r2SCAN run on Mg2NiIr3Ge4 (No. 115) finished: mean Bader charge (Mg) = 1.64 e, mean Bader charge (Ni) = -0.09 e, mean Bader charge (Ir) = -1.41 e, mean Bader charge (Ge) = 0.26 e
r2SCAN+rVV10 run on C13H15ClN2O4 (P-1) finished: mean Bader charge (C) = 0.39 e, mean Bader charge (H) = 0.09 e, mean Bader charge (O) = -1.18 e, mean Bader charge (N) = -0.70 e, mean Bader charge (Cl) = -0.30 e
r2SCAN run on Zr2Fe2Rh2GaAl (P-4m2) finished: mean Bader charge (Zr) = 1.50 e, mean Bader charge (Fe) = -0.39 e, mean Bader charge (Rh) = -1.72 e, mean Bader charge (Ga) = -0.11 e, mean Bader charge (Al) = 1.34 e
r2SCAN run on GdPd2Si (No. 62) finished: mean Bader charge (Gd) = 1.62 e, mean Bader charge (Pd) = -0.83 e, mean Bader charge (Si) = 0.04 e
r2SCAN run on CaVB4 (No. 191) finished: mean Bader charge (Ca) = 1.19 e, mean Bader charge (V) = 1.40 e, mean Bader charge (B) = -0.65 e
r2SCAN run on CuAsS2 (No. 148) finished: mean Bader charge (Cu) = 0.53 e, mean Bader charge (As) = 0.80 e, mean Bader charge (S) = -0.66 e
r2SCAN run on CaNiIn5 (No. 123) finished: mean Bader charge (Ca) = 1.27 e, mean Bader charge (Ni) = -0.53 e, mean Bader charge (In) = -0.15 e
r2SCAN+rVV10 run on Cu2MgSnTe4 (No. 31) finished: mean Bader charge (Cu) = 0.22 e, mean Bader charge (Mg) = 1.59 e, mean Bader charge (Sn) = 0.77 e, mean Bader charge (Te) = -0.70 e